Simulation summary

compound & symmetry & method & remark & semi-local surface gap normalised to the bulk value, E_g,surf/E_g,bulk [%] \\
\hline
In2Hf3O9 & #5 & derived from a search for surface states (r²SCAN) & - & 73 \\
SrMg2As2 & #194 & derived from a search for surface states (r²SCAN) & may differ on a face or cut of like energy & 98 \\
ZnBe3Se4 & Cm & derived from a search for surface states (r²SCAN+rVV10) & may differ on a face or cut of like energy & 90 \\
corundum-type In2O3 & - & derived from a search for surface states (r²SCAN) & may differ on a face or cut of like energy & 80 \\
Mg2Al2GeTe3 & #4 & derived from a search for surface states (r²SCAN) & - & 97 \\
GaAl3N4 & #63 & derived from a search for surface states (r²SCAN) & - & 87 \\
Sr4Be4(PO4)4(OH)3F & #1 & derived from a search for surface states (r²SCAN) & may differ on a face or cut of like energy & 80 \\
CuAlTe2 & Pna21 & derived from a search for surface states (r²SCAN+rVV10) & may differ on a face or cut of like energy & 75 \\